Simulation summary

According to r2SCAN meta-GGA, LaAu2Ge2 (P4/nmm) has an unscreened plasma frequency of 4.28 eV, an RMS Fermi velocity of 6.92 ×10⁵ m/s, a ρ_0 × λ of 20.3 ×10⁻¹⁶ Ω m², a lowest Drude plasma frequency of 3.36 eV, an ω_p,max of 4.67 eV and an electrical resistivity times electron mean free path (ρ·λ) for transport along the best axis of 17.0 ×10⁻¹⁶ Ω m². According to r2SCAN meta-GGA, Mg₅ZnGa (P4/mmm, no. 123) has an unscreened plasma frequency of 7.08 eV, an RMS Fermi velocity of 10.5 ×10⁵ m/s, a ρ_0 × λ of 10.9 ×10⁻¹⁶ Ω m², a lowest Drude plasma frequency of 7.01 eV, an ω_p,max of 7.23 eV and an electrical resistivity times electron mean free path (ρ·λ) for transport along the best axis of 10.7 ×10⁻¹⁶ Ω m². According to r2SCAN meta-GGA, TbNi₂B₂ (C2/c, no. 15) has an unscreened plasma frequency of 3.46 eV, an RMS Fermi velocity of 3.53 ×10⁵ m/s, a ρ_0 × λ of 15.7 ×10⁻¹⁶ Ω m², a lowest Drude plasma frequency of 2.68 eV, an ω_p,max of 3.96 eV and an electrical resistivity times electron mean free path (ρ·λ) for transport along the best axis of 12.5 ×10⁻¹⁶ Ω m². According to r2SCAN meta-GGA, Nb₂V₃W (R3̄m, no. 166) has an unscreened plasma frequency of 3.08 eV, an RMS Fermi velocity of 3.74 ×10⁵ m/s, a ρ_0 × λ of 22.9 ×10⁻¹⁶ Ω m², a lowest Drude plasma frequency of 2.77 eV, an ω_p,max of 3.63 eV and an electrical resistivity times electron mean free path (ρ·λ) for transport along the best axis of 19.9 ×10⁻¹⁶ Ω m².